According to DFT-r2SCAN, Ni6ZnGe (P-6m2, no. 187) has a number of 4p electrons per germanium atom in filled states of 3.2 and an occupied Ge 4p band center relative to the Fermi level of -4.87 eV.

At the DFT-r2SCAN level, La3Pt7Au2 (R-3m, no. 166) shows an average atomic basin volume of lanthanum from Bader analysis of 20.0 Å³, an average atomic basin volume of platinum from Bader analysis of 19.8 Å³ and an average atomic basin volume of gold from Bader analysis of 19.3 Å³.

According to DFT-r2SCAN, LaPdPt2Ga2 (Cmmm, no. 65) has a number of 5d electrons per platinum atom in filled states of 8.9, an occupied Pt 5d band center relative to the Fermi level of -3.90 eV, a number of 4s electrons per gallium atom in filled states of 1.1, an occupied Ga 4s band center relative to the Fermi level of -7.42 eV, a number of 4p electrons per gallium atom in filled states of 2.2 and an occupied Ga 4p band center relative to the Fermi level of -3.90 eV.

According to DFT-r2SCAN, Zr5Zn4Ga (P4/mmm, no. 123) has a number of 4p electrons per gallium atom in filled states of 2.3 and an occupied Ga 4p band center relative to the Fermi level of -2.86 eV.

At the DFT-r2SCAN level, LaCu10In (Pmmm) shows an ε″ (interband, 0.5 eV) of 99, an ε″ (interband, 0.75 eV) of 76, an ε″ (interband, 1 eV) of 55, an ε″ (interband, 1.25 eV) of 34, an ε″ (interband, 1.5 eV) of 23 and an ε″ (interband, 2 eV) of 14.

At the DFT-r2SCAN level, ZrBeGe (P6_3/mmc, no. 194) shows an ε″ (interband, 0.5 eV) of 63, an ε″ (interband, 0.75 eV) of 43, an ε″ (interband, 1 eV) of 32, an ε″ (interband, 1.25 eV) of 27, an ε″ (interband, 1.5 eV) of 24 and an ε″ (interband, 2 eV) of 21.

According to r²SCAN+U, NiSe2O5 (C2/c, no. 15) has an electron band mass of 6.10 m₀.

At the r²SCAN+rVV10 level, Ce4FeBi2 (I4/mmm) shows a ρλ along the worst axis of 61.1 ×10⁻¹⁶ Ω m² and a charge-current spin polarization Pj of -10 %.

At the DFT-r2SCAN level, PdCu4Si (C2/m) shows a C46 of 14.5 GPa.

At the r²SCAN+rVV10 level, Ir(SO4)2 (C2/m, no. 12) shows an energy separation to the next valence band of the same spin of 0.61 eV.

According to DFT-r2SCAN, Sc5Ru4Pt (P4/mmm) has a density of states at the Fermi level of 0.50 per eV per atom.

According to DFT-r2SCAN, K3In(IO3)6 (P-1, no. 2) has a heat of formation of -0.84 eV/atom.